ωB97X-D3(BJ) run on intermediate of the gas-phase ligand exchange Ni(Me-amd)2 + AlH3 → NiH(Me-amd) + AlH2(Me-amd), singlet, with both the old and the new bonds; Me-amd: N,N'-dimethylacetamidinate (remark: spin-contaminated) finished: Al-N distance (bond that the reaction forms) = 1.89 Å, Al-N Mayer bond order (bond that the reaction forms) = 0.76
PBEsol on HSE06 geometries run on alpha-quartz SiO₂, complex of P on the Si site and S on the O site, charge 0, spin 1/2, about C1 symmetry, nucleus: Si with 3 O at 1.61 to 1.62 Å and 1 S at 2.06 Å, 3.32 Å from the atom with the most spin (remark: this charge is never the stable one; the isotropic part lacks core polarization) finished: isotropic ²⁹Si hyperfine coupling a = -11.2 MHz, axial ²⁹Si hyperfine coupling b (A∥ = a + 2b) = -1.71 MHz
DFT (r2SCAN) run on Se-substituted GaSb (F-43m, Sb-site dopant fraction 6.25%, dopant concentration 1.1×10²¹ cm⁻³), periodic impurity array (q = 0), undoped r2SCAN+rVV10 latt. params., w/o SOC (remark: not checked against measurements; the mass is rough, as the band is strongly mixed) finished: band velocity relative to the undoped band's (corrected for the array's band folding, at the Fermi surface) = 0.93
DD-PBE0 on HSE06 geometries run on rutile SnO₂ (No. 136), complex of Ga on the Sn site and Ga on the Sn site, charge -1, spin 1/2, about Cs symmetry, nucleus: Ga with 6 O at 1.94 to 2.17 Å, part of the defect, 2.17 Å from the atom with the most spin finished: quadrupole coupling eQVzz/h of ⁶⁹Ga = 12.1 MHz, net spin on the atom (in its Voronoi cell) = -0.006 electrons
HSE06-D3(BJ)//r2SCAN+rVV10 run on InN (10-10) surface, otherwise clean, reaction Ga(C2H5)3(g) + NH2* → NH(Ga(C2H5)2)* + C2H6(g) (exchange with a surface group; the two bonds swap partners) at a surface In atom, next to an H-covered N atom, in-plane cell area 1.61 nm² (remark: not checked against measurements; a higher saddle may lie on the way; other bonds change too; the surface rearranged as it relaxed) finished: activation barrier (from an intermediate) = 2.96 eV, transition-state energy (relative to the separated reactants) = -0.16 eV, reverse barrier (from an intermediate) = 1.99 eV, overall barrier (largest rise from any state to a later one, desorption included) = 3.06 eV
DD-r2SCAN run on cubic CdTe, Ag on the Cd site, N↑ − N↓ equivalent to 1 μB at q = 0 and 0 μB at q = -1 (remark: from an extrapolated curve; such values missed their lab check) finished: relaxation energy (charge 0, from the geometry of charge -1) = 0.07 eV, Huang Rhys factor (charge 0, from the geometry of charge -1) = 6.7
DD-PBE0 on HSE06 geometries run on monoclinic HfO₂ (No. 14), complex of S on the O site and Sn on the Hf site, charge +1, spin 1/2, on the O site with 3 Hf at a mean 2.08 Å, about C1 symmetry, nucleus: O with 3 Hf at 2.08 to 2.14 Å, 2.97 Å from the atom with the most spin (remark: this charge is never the stable one) finished: isotropic ¹⁷O hyperfine coupling a = -6.75 MHz, axial ¹⁷O hyperfine coupling b (A∥ = a + 2b) = -4.71 MHz, quadrupole coupling eQVzz/h of ¹⁷O = 1.88 MHz, net spin on the atom (in its Voronoi cell) = 0.031 electrons
HSE06 on r2SCAN geometries run on amorphous In-Ga-Zn oxide (In:Ga:Zn = 2:3:1), In atom (bonded to 4 O; to 5 O without the defect; 3.79 Å from the defect) at an O vacancy holding one H (charge +1; as H on metal; the missing O was bonded to 1 In, 1 Ga and 2 Zn; nearest metals Zn at 1.9 Å, Zn at 2.0 Å, Ga at 2.1 Å, In at 2.4 Å and In at 3.3 Å) (remark: such values missed their lab check, which had only other elements; a learned potential made the glass) finished: quadrupole coupling C_Q of ¹¹⁵In = 632 MHz
hybrid DFT (HSE06) run on ZnTe (F-43m), interstitial H, net spin 0 μB at charge +1 and 1 μB at charge 0 (remark: one charge is never the lowest (negative U)) finished: mass-weighted displacement ΔQ between the charge states (+1/0) = 4.46 amu^½ Å, largest displacement of an atom between the charge states (+1/0) = 0.35 Å
HSE06 at r2SCAN's lattice run on 2H-AlN, complex of an Al-site vacancy and interstitial H, charge state -1, C1 symmetry, close to Cs finished: bond length H-N (at the defect) = 1.030 Å, distance H···N (to the nearest acceptor that the defect's H faces) = 2.484 Å
r2SCAN on HSE06 geometries run on zinc-blende GaAs (F-43m), B on Ga's site next to a vacancy of Ga, charge -2, spin 1/2, about Cs symmetry, nucleus: As with 3 Ga at 2.42 to 2.45 Å, 3.78 Å from the atom with the most spin, mean of 2 alike finished: quadrupole coupling eQVzz/h of ⁷⁵As = -47.9 MHz, net spin on the atom (in its Voronoi cell) = 0.043 electrons
DFT-PBEsol run on (0001) surface of β-Si₃N₄ bearing 6.0 NH₂ and 6.0 NH per square nanometer, band of the Si-N stretch of NH2 bonded to Si (mixed with the motion of the slab's own bonds; 5 modes per cell) at the reacting site before the step N-H* + Hf(NMe2)4 → N-Hf(NMe2)3* + HNMe2, cell area 1.5 nm² (remark: not checked against measurements; rough, from few k-points) finished: infrared intensity (per cell, summed over both in-plane directions) = 430 km/mol